DFT results

| Formula | Symmetry | Theory | Remark | Result |
|---|---|---|---|---|
| IrRhMg4Ge2 | P-6m2 | DFT-r2SCAN | - | total DOS at the Fermi energy calculated with SOC 0.26 per eV per atom |
| Sr2MgAg3Sn4 | P-4m2 | DFT-r2SCAN | - | total DOS at the Fermi energy calculated with SOC 0.41 per eV per atom |
| Li2BiWO6 | R3 | DFT-r2SCAN | - | total DOS at the Fermi energy calculated with SOC 0.22 per eV per atom |
| Zr3NiIr2Ga3 | P-62m | DFT-r2SCAN | - | total DOS at the Fermi energy calculated with SOC 0.34 per eV per atom |
| Pt5YAs | P4/mmm | DFT-r2SCAN | - | total DOS at the Fermi energy calculated with SOC 0.24 per eV per atom |
| AuPdSb | I4mm | DFT-r2SCAN | - | total DOS at the Fermi energy calculated with SOC 0.34 per eV per atom |
| Pt5Ba2Ge4 | Cmce | DFT-r2SCAN | - | total DOS at the Fermi energy calculated with SOC 0.39 per eV per atom |
| Sn4Pt3ScLa2 | P-4m2 | DFT-r2SCAN | - | total DOS at the Fermi energy calculated with SOC 0.39 per eV per atom |
| shandite SnInCo3S2 | - | DFT-r2SCAN | - | total DOS at the Fermi energy calculated with SOC 0.13 per eV per atom |
| ordered USe0.5S0.5 | R-3m | DFT-r2SCAN | - | total DOS at the Fermi energy calculated with SOC 0.56 per eV per atom |
| GaGeSb | P-3m1 | r2SCAN+rVV10 | - | total DOS at the Fermi energy calculated with SOC 0.05 per eV per atom |
| Ba4Pt2Br | R-3m | r2SCAN+rVV10 | - | total DOS at the Fermi energy calculated with SOC 0.46 per eV per atom |
| PuCu2Tl2Se4 | C2/m | r2SCAN+rVV10 | - | total DOS at the Fermi energy calculated with SOC 0.34 per eV per atom |
| Pt14CuGe | Cmmm | DFT-r2SCAN | - | total DOS at the Fermi energy calculated with SOC 0.85 per eV per atom |
| ThAg6Br12 | R-3 | r2SCAN+rVV10 | - | total DOS at the Fermi energy calculated with SOC 0.29 per eV per atom |
| Zn6AuAg5 | Cmmm | DFT-r2SCAN | - | total DOS at the Fermi energy calculated with SOC 0.23 per eV per atom |
| Cu2Bi4LaSr3O12 | P1 | r2SCAN+rVV10 | - | total DOS at the Fermi energy calculated with SOC 0.11 per eV per atom |
| SnPd6Ba2Ge | C2/m | DFT-r2SCAN | - | total DOS at the Fermi energy calculated with SOC 0.43 per eV per atom |
| Y10NiSb5 | Pmc21 | r2SCAN+rVV10 | - | total DOS at the Fermi energy calculated with SOC 0.57 per eV per atom |
| ZrPd5Au6 | Cmmm | DFT-r2SCAN | - | total DOS at the Fermi energy calculated with SOC 0.41 per eV per atom |
| Mg4IrPtSi2 | P-6m2 | DFT-r2SCAN | - | total DOS at the Fermi energy calculated with SOC 0.16 per eV per atom; cohesive energy including spin-orbit coupling 4.12 eV atom⁻¹ |
| Ga2Pt2MgSc | P-3m1 | DFT-r2SCAN | - | total DOS at the Fermi energy calculated with SOC 0.42 per eV per atom |
| Bi4In2CaSr2 | C2/m | r2SCAN+rVV10 | - | total DOS at the Fermi energy calculated with SOC 0.29 per eV per atom |
| Zn4AuAg | F-43m | DFT-r2SCAN | - | total DOS at the Fermi energy calculated with SOC 0.16 per eV per atom |
| Ga6Ir5 | Immm | DFT-r2SCAN | - | total DOS at the Fermi energy calculated with SOC 0.32 per eV per atom |
| Bi2FeHo6 | P-62m | r2SCAN+rVV10 | 4f levels left out | total DOS at the Fermi energy calculated with SOC 0.67 per eV per atom |
| GaCoPt2 | P4/mmm | DFT-r2SCAN | - | total DOS at the Fermi energy calculated with SOC 0.28 per eV per atom |
| Hf4Co3Al16 | P4/mmm | DFT-r2SCAN | - | total DOS at the Fermi energy calculated with SOC 0.32 per eV per atom; cohesive energy including spin-orbit coupling 4.54 eV atom⁻¹ |
| IrBa2N | I-42d | r2SCAN+rVV10 | - | total DOS at the Fermi energy calculated with SOC 0.55 per eV per atom |
| Au5Sr2Si3 | Ibam | DFT-r2SCAN | - | total DOS at the Fermi energy calculated with SOC 0.35 per eV per atom |
| PtCaSb | P-6m2 | DFT-r2SCAN | - | total DOS at the Fermi energy calculated with SOC 0.40 per eV per atom |
| Au3Ni2Hf3 | P-62m | DFT-r2SCAN | - | total DOS at the Fermi energy calculated with SOC 0.58 per eV per atom |